DFT-PBEsol run on Sc3Pt2Au in P4/mmm, neutral Pt vacancy, 24-atom cell (remark: doubtful: the average over energy may be far from the value at the Fermi level itself, and can even change the other way) finished: density of states N(E) averaged over approximately E_F ± 0.4 eV = 0.740 states/eV per atom
DFT (LDA) run on Hf2TaTiV4Ge4 in Amm2 (remark: doubtful: the average over energy may be far from the value at the Fermi level itself, and can even change the other way) finished: density of states N(E) averaged over approximately E_F ± 0.4 eV = 0.510 states/eV per atom
DFT (LDA) run on Fe2Pt5Ni3 in P4/mmm, Ir substituting for Pt (site 2 of 3), 20% Ir finished: density of states N(E) averaged over approximately E_F ± 0.4 eV = 1.323 states/eV per atom, electron spin polarization in an energy window around E_F = -2.25 %, total magnetization of the cell = 5.871 μB, maximum local spin moment = 2.540 μB
hybrid DFT (HSE06) run on TaSi2C3 in Cm, tungsten-on-tantalum substitution (site 2 of 2), 1 of 6 replaced finished: density of states N(E) averaged over approximately E_F ± 0.4 eV = 0.175 states/eV per atom
DFT-PBEsol run on Nb5W2Mo5 in C2/m, vanadium-on-niobium substitution (next to 6 Mo, 6 Nb and 2 W), 1 of 15 replaced finished: density of states N(E) averaged over approximately E_F ± 0.4 eV = 0.609 states/eV per atom
DFT-PBEsol run on Cu2C3S3 in P-1, lead-on-sulfur substitution (site 1 of 3), 1 of 12 replaced (remark: doubtful: this method may have relaxed the cell to another structure than the given one) finished: density of states N(E) averaged over approximately E_F ± 0.4 eV = 0.205 states/eV per atom
SG4 run on Hf2Si in I4/mcm, lutetium-on-hafnium substitution, 1 of 16 replaced finished: density of states N(E) averaged over approximately E_F ± 0.4 eV = 0.540 states/eV per atom
DFT-PBEsol run on ordered Hf0.2Ti0.8C in I4/m, neutral vacancy on the hafnium sublattice, supercell of 40 atoms finished: density of states N(E) averaged over approximately E_F ± 0.4 eV = 0.233 states/eV per atom
DFT (r2SCAN) run on NbSn2S6, neutral vacancy on the sulfur sublattice (next to 1 Nb and 2 Sn) in a sheet, supercell of 27 atoms finished: density of states N(E) averaged over approximately E_F ± 0.4 eV = 0.250 states/eV per atom
DFT-PBEsol run on ordered Zr0.5Ti0.5N in P4mm, molybdenum-on-zirconium substitution (site 4 of 4), 12.5% Mo-doped finished: density of states N(E) averaged over approximately E_F ± 0.4 eV = 0.431 states/eV per atom
DFT (LDA) run on Mo3N2 in R-3m, oxygen-on-nitrogen substitution, 1 of 14 replaced finished: density of states N(E) averaged over approximately E_F ± 0.4 eV = 0.563 states/eV per atom
DFT-PBEsol run on V5Se4 in I4/m, hafnium-on-vanadium substitution (12-fold site), 1 of 15 replaced finished: density of states N(E) averaged over approximately E_F ± 0.4 eV = 0.719 states/eV per atom
DFT (r2SCAN) run on Hf2RuSi2 in C2/m, neutral vacancy on the ruthenium sublattice, supercell of 30 atoms finished: density of states N(E) averaged over approximately E_F ± 0.4 eV = 0.457 states/eV per atom
r²SCAN+SOC run on Y2VIr3 in R-3m finished: density of states N(E) averaged over approximately E_F ± 0.4 eV = 0.576 states/eV per atom
GFN1-xTB (tight binding) run on Nb2WS6 in C2/m finished: density of states N(E) averaged over approximately E_F ± 0.4 eV = 0.658 states/eV per atom
WC run on Sc6Cu5Zn in Cmmm finished: density of states N(E) averaged over approximately E_F ± 0.4 eV = 0.835 states/eV per atom
DFT (r2SCAN) run on RhNiCu2Al4 in C2, platinum-on-nickel substitution, 1 of 4 replaced finished: density of states N(E) averaged over approximately E_F ± 0.4 eV = 0.299 states/eV per atom
BEEF-vdW run on Sc5Ag4Al in P4/mmm finished: density of states N(E) averaged over approximately E_F ± 0.4 eV = 0.994 states/eV per atom
DFT-PBEsol run on Ca2IrB in R3m, neutral vacancy on the calcium sublattice (site 2 of 2), supercell of 28 atoms finished: density of states N(E) averaged over approximately E_F ± 0.4 eV = 0.592 states/eV per atom
optB88-vdW run on Ta2Se in P4/nmm, Ge substituting for Ta (13-fold site), 6.25% Ge finished: density of states N(E) averaged over approximately E_F ± 0.4 eV = 0.503 states/eV per atom
vdW-DF-cx run on W2N3 in Cm (remark: doubtful: the average over energy may be far from the value at the Fermi level itself, and can even change the other way) finished: density of states N(E) averaged over approximately E_F ± 0.4 eV = 0.111 states/eV per atom
r²SCAN-L run on Zr3AlC2 MAX phase in P63/mmc, Ru substituting for Al, 1 in 6 finished: density of states N(E) averaged over approximately E_F ± 0.4 eV = 0.359 states/eV per atom
hybrid DFT (HSE06) run on AlInBi4Se8 in P2/m finished: density of states N(E) averaged over approximately E_F ± 0.4 eV = 0.344 states/eV per atom
HISS run on corundum-type Ti2O3 in R-3c, fluorine-on-oxygen substitution, 16.7% F-doped finished: density of states N(E) averaged over approximately E_F ± 0.4 eV = 0.205 states/eV per atom
DFT (r2SCAN) run on Sc5SbTe5 in P-1, neutral antimony on the tellurium site (site 2 of 3), supercell of 33 atoms finished: density of states N(E) averaged over approximately E_F ± 0.4 eV = 0.401 states/eV per atom
hybrid DFT (HSE06) run on Cu3BiO4 in Pm-3n finished: density of states N(E) averaged over approximately E_F ± 0.4 eV = 0.308 states/eV per atom
DFT-PBEsol run on Chevrel-phase UMo6S8 finished: density of states N(E) averaged over approximately E_F ± 0.4 eV = 0.521 states/eV per atom, electron spin polarization in an energy window around E_F = 76.96 %, maximum local spin moment = 1.950 μB
DFT (LDA) run on WAlC2 in P3m1, neutral C-on-Al antisite, 36-atom cell finished: density of states N(E) averaged over approximately E_F ± 0.4 eV = 0.328 states/eV per atom
SOGGA run on LaZnSi in I-4m2 finished: density of states N(E) averaged over approximately E_F ± 0.4 eV = 0.556 states/eV per atom
hybrid DFT (HSE06) run on ordered InP0.8As0.2 in C2/m, neutral oxygen in an interstitial position, supercell of 30 atoms finished: density of states N(E) averaged over approximately E_F ± 0.4 eV = 0.298 states/eV per atom
DFT-PBEsol run on Y3Pt2Ni in P4/mmm, copper-on-nickel substitution, 25% Cu-doped (remark: doubtful: the k-mesh, or the interpolation on it, may be too coarse) finished: density of states N(E) averaged over approximately E_F ± 0.4 eV = 0.632 states/eV per atom
r²SCAN+rVV10 run on delta-Sb2Te finished: density of states N(E) averaged over approximately E_F ± 0.4 eV = 0.155 states/eV per atom